compound, symmetry, functional, remark, highest phonon wavenumber at q = 0 (without LO–TO splitting) [cm-1]
Al1 In2 N3, "P6_3mc, no. 186", DFT (r2SCAN), without LO-TO splitting, 804
Be3 Se4 Zn1, "Amm2, no. 38", DFT (r2SCAN), without LO-TO splitting, 557